At the PBEsol level, a neutral N vacancy (V_N) (site 1 of 8) in monoclinic Ge3N8Si2Sn (No. 6) (relative to the pure elements, supercell of 28 atoms) shows a defect formation energy of 3.99 eV.
At the PBEsol level, rhombohedral AlInNSb (No. 160) (remark: doubtful) shows a density of states within about 0.4 eV of the Fermi level of 0.257 states/eV per atom.
At the PBEsol level, N substituting for O (next to 1 Hf, 1 Ti and 1 Zr) in Hf2ZrTiO8 (C222) (1 in 32) shows a net spin moment of the cell of 1 μB and a largest spin moment on one atom of 0.532 μB.
At the PBE+D3(BJ) level, substitutional vanadium on the Mo site in hexagonal ordered W0.5Mo0.5Se2 (No. 187) (+2.4% biaxial strain in the (0001) plane, 1/4 doping) shows a substitution energy of 0.04 eV.